DFT results

1. Hg2VO3(AsO4) [Cm]: DFT-r2SCAN ΔE_hull 14 meV atom⁻¹, energy of cohesion 3.96 eV atom⁻¹, ρ 6.65 g/cm^3, DFT+SOC formation energy -1.376 eV atom⁻¹
2. Ca2MnSbO6 [P-1]: r²SCAN+U ΔE_hull 1 meV atom⁻¹, ρ 5.00 g/cm^3, DFT+SOC formation energy -2.538 eV atom⁻¹